DFT results

bare (0001)-oriented cobalt surface, P atom (in PH2; bonded to 2 H, and to 3 Co of the surface) of reacted PH3 (split into PH2 (on Co) and H (on Co)), adsorbate coverage of 1.19 per nm²
functional: r²SCAN ΔSCF on r²SCAN+rVV10 geometries
remark: its lab check passed, but had no case like this; other products may be lower
P 2p3/2 binding energy (referenced to the Fermi level, calibrated to one measured line): 129.43 eV

the reaction Ta(C2H4)(CH3)3Cl* → Ta(CH3)3Cl* + C2H4* on Al-terminated Al3Ta(110)
functional: harmonic transition-state theory on RPBE//rev-vdW-DF2
remark: a lower path, on which other bonds change too, may exist
base-10 logarithm of the forward reaction rate constant in s⁻¹ at 200 °C: 1.3
base-10 logarithm of the forward reaction rate constant in s⁻¹ at 300 °C: 3.7
base-10 logarithm of the forward reaction rate constant in s⁻¹ at 400 °C: 5.4
base-10 logarithm of the per-site reverse rate constant in s⁻¹ at 300 °C and unit coverages: -4.0

tetragonal BaTiO3, point defect Mo_Ti
functional: r²SCAN with HSE06 band edges + a polaron self-interaction correction
remark: the perfect host is probably unstable at 0 K; less sure for a partly filled d or f shell; the host's gap is unsure
(1+/2+) defect level above the top of the valence band: 2.46 eV
(1+/2+) defect level below the bottom of the conduction band: 0.85 eV
(1-/1+) defect level above the top of the valence band: 2.75 eV
(1-/1+) defect level below the bottom of the conduction band: 0.55 eV

first transition state in the aqueous cleavage of the Si-O bond of Si(OH)-O at a corner of the cube Si8O12, whose other corners bear H (a cluster model of SiO2) by HF with H3O⁺, 3 further explicit waters, etchant at 1 mol/L, its parts already together, associative path; at this point: Si-F forms and H transfer
functional: B3LYP-D4/C-PCM
Si(central)–O(leaving) bond length: 1.660 angstrom
unsigned wavenumber of the imaginary mode: 196 1/cm
forming Si–F bond distance: 2.236 angstrom
entering group–reaction centre–leaving group angle: 172 °

the reaction Ta((CH3)3CN)* → Ta(CH3C(CH2)(CH3)N)* + H* on Si-terminated TaSi2(10-12)
functional: r²SCAN+rVV10//rev-vdW-DF2
remark: the same calculation in rev-vdW-DF2 missed its lab check; the barrier may be too low, as DFT didn't follow the whole path
activation energy (E_a) relative to the adsorbed reactant state: 1.06 eV

metal-insulator-metal stack (amorphous SiO2, W(110) electrodes, O excess of 1.8 atoms/nm²), W atom (bonded to 1 O at 1.91 Å and 10 W at 2.70 to 3.30 Å; in the electrode's outer plane) in a stack
functional: r²SCAN
remark: one small model of the interface; the stack has a lower, rebuilt form
ground-state Bader charge of W: 0.54 e

few-layer MoS2 (N = 4, stacking order AbA BcB CbC BaB), sites labeled bottom to top, uppercase for anions and lowercase for cations
functional: rev-vdW-DF2
remark: not checked against measurements
a (fixed at the monolayer value): 3.163 angstrom
interlayer binding energy per unit area per interface: 22.69 meV Å⁻²
potential step ΔV (upper minus lower vacuum): -126.1 mV
out-of-plane dipole moment per unit area P_2D (positive upward): -1.117 pC/m

surface reaction CCHCHCHC_ads → CHCHC_ads + CHC_ads over Ru(10-11)
functional: optB88-vdW//rev-vdW-DF2
remark: not checked against measurements
reaction energy at infinite separation of the adsorbed species: 0.23 eV

gas-phase dissociative electron attachment e⁻ + PtMe2(cod) → PtMe2⁻ + cod, cod: 1,5-cyclooctadiene
functional: PBE0-D3(BJ)//ωB97X-D3(BJ)
remark: not checked against measurements
thermodynamic threshold (T = 0 K): 1.72 eV

the aqueous cleavage of the Si-N bond of Si(NH2)F2-NH2 (a cluster model of silicon nitride) by HF2⁻, 3 further explicit waters, etchant at 1 mol/L, associative path
functional: ωB97M-V/SMD//B3LYP-D4
remark: this method missed its lab check; ωB97M-V's Si-N barriers are far below those from measured etch rates
maximum Gibbs energy rise from the reactants or any minimum to a later transition state at 25 °C: 39.6 kJ mol⁻¹
decadic logarithm of the Eyring–Polanyi rate per bond in s⁻¹ at 25 °C with etchant at 1 mol dm⁻³: 5.8
log_10 of the per-bond second-order Eyring rate constant (M⁻¹ s⁻¹) at 25 °C in the dilute limit: 5.8

H2O2-induced oxidation in water of the Si–Sn linkage in a SiH3–SnH3 cluster representing SiGeSn, stepwise oxidation mechanism, 3 additional explicit waters, etchant concentration 1 mol/L
functional: ωB97M-V/SMD//B3LYP-D4
remark: this method missed its lab check
relative Gibbs energy of the pre-reactive complex (25 °C, separated reactants as zero): 31.4 kJ mol⁻¹
ΔG‡(TS1) from separated reactants for Si–O formation, Si–Sn cleavage and H transfer at 25 °C: 99.1 kJ mol⁻¹
intermediate free energy referenced to the free reactants (bond broken, entering group bonded to the centre, 25 °C): 81.6 kJ mol⁻¹
Gibbs energy of the second transition state relative to the separated reactants (Sn-O forms, O-O breaks and 2 H transfers, 25 °C): 120.3 kJ/mol
Gibbs free energy of the product complex relative to the separated reactants at 25 °C: -409.7 kJ mol⁻¹

interstitial Pt in amorphous Ta50Si20N30, geometry-optimized from the largest cavities, site average
functional: r²SCAN
remark: this method missed its lab check; a learned potential made the glass; the glass settled further at some sites; single hops understate the barrier to diffusion
min E_m (single hop): 1.43 eV
solution energy at the transition state of the lowest-barrier hop (bulk Pt reference): 0.89 eV

gas-phase reaction Zn(SiCl3)Cl → ZnCl + SiCl3
functional: CCSD(T)//PBE0-D3(BJ)
bond strength as the dissociation enthalpy at T = 298 K: 305.9 kJ mol⁻¹

gas-phase reaction Al(N(CH3)2)2(hfac) → Al(CH3NCH2)(hfac) + HN(CH3)2, hfac: hexafluoroacetylacetonate
functional: transition-state theory on r²SCAN-D4//PBE0-D3(BJ) with Lindemann falloff
remark: the same calculation in ωB97M-V missed its lab check on main-group rates; the saddle lies below the separated products
log10 of the rate constant in s⁻¹ at 300 °C in 100 Pa of N2: -7.3

2×1-reconstructed Si(001), otherwise H-terminated, reaction SnH3* → SnH* + H2(g) (elimination from an adsorbed fragment; the group's H leaves with one of its own H atoms) at the two atoms of one dimer (Ge-SnH3 and Ge-H), slab model with a 2.36 nm² lateral cell
functional: r²SCAN+rVV10
remark: not checked against measurements; a higher saddle may lie on the way; the surface rearranged as it relaxed
E_a: 1.34 eV
E_b,rev referenced to the adsorbed products: 0.75 eV

Si(100)-(2×1) passivated with one Cl per dimer atom (two per dimer), etch step (*Ge)SiCl3 + HCl(g) → *GeH + SiCl4(g) (HCl breaking the last Si-Ge back bond; once the site has reacted with 2 Cl2; Ge in place of two of the site's Si neighbours), periodic surface cell, 1.18 nm² in area
functional: transition-state theory on RPBE//r²SCAN+rVV10
remark: r2SCAN+rVV10 missed its lab check on barriers; a higher saddle may lie on the way; a lower path may exist; includes the strain of a crowded layer; other bonds change too
log10 of the reaction rate per free site (s⁻¹) from the gas at 1 Torr and 25 °C: -0.1
log10 of the reaction rate per free site (s⁻¹) from the gas at 1 Torr and 250 °C: 1.3
log10 of the reaction rate per free site (s⁻¹) from the gas at 1 Torr and 600 °C: 2.2